At the DFT-PBEsol level, Cu₃InO₂ (space group R-3m) (+0.8% equibiaxial strain in (0001)) shows a density of states N(E) averaged over approximately E_F ± 0.2 eV of 0.073 states/eV per atom, a strain-induced change in total energy of 0.202 meV/atom and a mean in-plane stress (negative in compression) of 0.398 GPa.